Calculated properties

Q: What does DFT (r2SCAN) give for a Pd_C center in diamond (C) (in its lowest form at each charge)?
A: The relaxation volume in charge state -1 with the Fermi level at the valence band maximum is 13.7 Å^3, the relaxation volume of the defect with charge -1, electron chemical potential at the CBM is 12.9 Å^3, the change in formation energy per unit tensile biaxial strain in the (001) plane for charge state -1 with the Fermi level at the valence band maximum is -689 meV/% and the ∂E_form/∂ε for [110] uniaxial loading with free lateral relaxation, tensile strain positive, charge -1, Fermi energy at the VBM is -340 meV/%.